First-principles data

PtTe5 (P2/m), (100) surface, 20.4 Å film / rVV10 / near-Fermi-level density of states (DOS, window half-width ≈ 0.2 eV) 0.471 states/eV per atom
NiPt8 (#139) / PBEsol+SOC / near-Fermi-level density of states (DOS, window half-width ≈ 0.2 eV) 1.605 states/eV per atom / maximum site-projected spin moment 0.634 μB / max. abs. orbital moment on a single atom 0.029 μB
AuMg4Zn3 (#166) / DFT (PBEsol) / near-Fermi-level density of states (DOS, window half-width ≈ 0.2 eV) 0.299 states/eV per atom
Pt2Pd5 (C2/m) / DFT (r2SCAN) / near-Fermi-level density of states (DOS, window half-width ≈ 0.2 eV) 1.862 states/eV per atom
Mg5Sc4 (#139) / TM / near-Fermi-level density of states (DOS, window half-width ≈ 0.2 eV) 1.133 states/eV per atom
AuHfPt2, thin (110)-oriented layer, approximately 12 Å thick, with Ag on the outermost Au sites / DFT-LDA / near-Fermi-level density of states (DOS, window half-width ≈ 0.2 eV) 0.364 states/eV per atom
Co2Ni3Pt (#38), (010) slab, 5.1 Å thick film / HSEsol (remark: doubtful: the run may have ended in a false, metastable or unconverged electronic or spin state) / near-Fermi-level density of states (DOS, window half-width ≈ 0.2 eV) 0.221 states/eV per atom / spin polarisation near the Fermi level 15.46 % / maximum site-projected spin moment 2.330 μB
PtSe5Ta (#63), freestanding sheet, 1 ML / HSE06+D3(BJ) (remark: doubtful) / near-Fermi-level density of states (DOS, window half-width ≈ 0.2 eV) 0.131 states/eV per atom
GaHf2Ni4Zn, thin (10-10)-oriented layer, approximately 10 Å thick, with Pt on the outermost Ni sites / MS-B86bl (remark: doubtful) / near-Fermi-level density of states (DOS, window half-width ≈ 0.2 eV) 0.440 states/eV per atom
Ca2Mg5Y (#139), (100) slab, 5.3 Å thick film / DFT (r2SCAN) / near-Fermi-level density of states (DOS, window half-width ≈ 0.2 eV) 0.911 states/eV per atom
Al2CuSc3, thin (101)-oriented layer, ~12 Å thick ({310} of the parent cubic lattice), outermost Al replaced by Mg / HSEsol / near-Fermi-level density of states (DOS, window half-width ≈ 0.2 eV) 0.575 states/eV per atom
Co2CrGe Heusler alloy, (110) slab, 4.0 Å thick film / DFT (PBEsol) / near-Fermi-level density of states (DOS, window half-width ≈ 0.2 eV) 1.258 states/eV per atom / spin polarisation near the Fermi level 43.79 % / maximum site-projected spin moment 2.161 μB